Computed values

Ni3IrSi4 (Pm), neutral Si-on-Ni antisite (site 1 of 3), 32-atom cell, from the pure elements
functional: PBEsol
formation energy: 2.18 eV

AlGa3In2N6 (P3m1, No. 156), neutral Al-on-In antisite (site 2 of 2), 36-atom cell, from the pure elements
functional: PBE
formation energy: -3.43 eV

Si6C5Ge (P31m), neutral C vacancy (site 2 of 2), 36-atom cell, from the pure elements
functional: PET-OMAD-S (machine-learned potential)
formation energy: 2.70 eV

VBiP2Br2 (Pm, No. 6), neutral Bi-on-vanadium antisite, 24-atom cell, from the pure elements
functional: SevenNet-0 (machine-learned potential)
remark: doubtful: it includes the strain energy of another functional's geometry
formation energy: 1.23 eV

ordered Si1.5Ge1.5N4 (Pm, No. 6), neutral Si-on-Ge antisite (site 2 of 3), 28-atom cell, from the pure elements
functional: PBE
formation energy: -2.50 eV

TiSi2O6 (C222, No. 21), neutral O vacancy (next to 2 Si), 36-atom cell, from the pure elements
functional: PBE
remark: doubtful: it includes the strain energy of another functional's geometry
formation energy: 5.08 eV

Ge11Si (P1, No. 1), neutral Si-on-Ge antisite (site 3 of 11), 36-atom cell, Si-rich
functional: PBE
remark: doubtful: it includes the strain energy of another functional's geometry
formation energy: -0.01 eV

Al10Co3PtRh (Pm, No. 6), neutral Co vacancy (next to 8 Al, 1 Co and 1 Rh), 30-atom cell, from the pure elements
functional: PBE
remark: doubtful: it includes the strain energy of another functional's geometry
formation energy: 1.74 eV

Al3AsSb2 (Cm, No. 8), neutral Al vacancy (next to 1 As and 3 Sb), 30-atom cell, from the pure elements
functional: PBEsol
remark: doubtful
formation energy: 2.63 eV

tetragonal ZrO2, neutral native O interstitial, 24-atom cell, O-rich
functional: SevenNet-l3i5 (machine-learned potential)
formation energy: 1.73 eV

ordered Hf0.5Ti0.5O2 (I-4m2, No. 119), neutral Ti vacancy, 30-atom cell, from the pure elements
functional: PBEsol
formation energy: 15.83 eV

Ga2PAs (P2), neutral Ga vacancy (site 4 of 4), 32-atom cell, from the pure elements
functional: LDA
formation energy: 3.76 eV

ordered InP0.5As0.5 (I-42d, No. 122), neutral P-on-In antisite, 32-atom cell, from the pure elements
functional: PET-MAD-S 1.6 (machine-learned potential)
formation energy: 2.28 eV

ordered Sc0.75Al0.25N (R-3m, No. 166), neutral Sc vacancy (site 1 of 2), 32-atom cell, from the pure elements
functional: PW91
remark: doubtful: it includes the strain energy of another functional's geometry
formation energy: 9.28 eV

In3AlO6 (R3), neutral In vacancy (site 3 of 3), 40-atom cell, from the pure elements
functional: MACE-MPA-0 (machine-learned potential)
formation energy: 6.65 eV

Ta2ScYO8 (P2, No. 3), neutral O vacancy (next to 1 Sc, 1 Ta and 1 Y), 24-atom cell, from the pure elements
functional: PBEsol
formation energy: 6.87 eV

CsCl-type HgMn, neutral Mn vacancy, 32-atom cell, Hg-rich
functional: PET-OMat-S (machine-learned potential)
formation energy: 0.16 eV

ordered Ga0.5Al0.5P (R3m, No. 160), neutral P vacancy (next to 3 Al and 1 Ga), 28-atom cell, from the pure elements
functional: MACE-MPA-0 (machine-learned potential)
formation energy: 3.13 eV

ZnMg5O6 (C2/m, No. 12), neutral Mg vacancy (site 2 of 3), 36-atom cell, from the pure elements
functional: PBE
formation energy: 7.49 eV

TiHf2CN2 (I4/mmm, No. 139), neutral C vacancy, 30-atom cell, from the pure elements
functional: r2SCAN
formation energy: 1.84 eV

HfZrCN (R3m), neutral H interstitial, 28-atom cell, from the pure elements
functional: PBE
remark: doubtful: it includes the strain energy of another functional's geometry
formation energy: 1.43 eV

half-Heusler HfPdSn (F-43m), neutral Pd-on-Sn antisite, 24-atom cell, from the pure elements
functional: r2SCAN
formation energy: 2.22 eV

ordered In0.6Al0.4As0.8Sb0.2 (Cm, No. 8), neutral As vacancy (site 2 of 4), 30-atom cell, from the pure elements
functional: PET-OMat-S+D3(BJ) (machine-learned potential)
formation energy: 1.96 eV

Hg2SO4 (P2/c, No. 13), neutral Hg vacancy, 28-atom cell, from the pure elements
functional: r²SCAN+D3(BJ)
formation energy: 2.39 eV

GeBi2Te4 (R-3m), neutral Bi-on-Te antisite (3-fold site), 28-atom cell, from the pure elements
functional: PET-MAD-S 1.6 (machine-learned potential)
remark: doubtful: it includes the strain energy of another functional's geometry
formation energy: 0.64 eV

CSi3 (P3m1, No. 156), neutral C vacancy, 36-atom cell, C-rich
functional: RPBE
remark: doubtful: it includes the strain energy of another functional's geometry
formation energy: -2.07 eV

Bi2MnSe4 (P-1, No. 2), neutral Mn-on-Bi antisite (6-fold site), 28-atom cell, from the pure elements
functional: PBEsol
remark: not the ground state
formation energy: 0.49 eV

ReTiSi (P-62m, No. 189), neutral Si vacancy (6-fold site), 27-atom cell, from the pure elements
functional: r²SCAN+D3(BJ)-ATM
formation energy: 4.80 eV

ordered Ta0.5Nb0.5WSe4 (Pmm2, No. 25), neutral interstitial O atom, 24-atom cell, from the pure elements
functional: rSCAN
remark: doubtful: it includes the strain energy of another functional's geometry
formation energy: -1.06 eV

ordered CuIn0.5Al0.5O2 (P-3m1, No. 164), neutral Al-on-Cu antisite, 32-atom cell, from the pure elements
functional: PBE
remark: doubtful: it includes the strain energy of another functional's geometry
formation energy: -0.71 eV

ordered Ge2.5Si0.5N4 (I-4, No. 82), neutral N vacancy (next to 3 Ge), 28-atom cell, from the pure elements
functional: PBEsol
formation energy: 2.54 eV

ordered InTe0.25Se0.5S0.25 (P3m1, No. 156), neutral S-on-Te antisite, 32-atom cell, from the pure elements
functional: MACE-MPA-0 (machine-learned potential)
remark: doubtful: it includes the strain energy of another functional's geometry
formation energy: -0.71 eV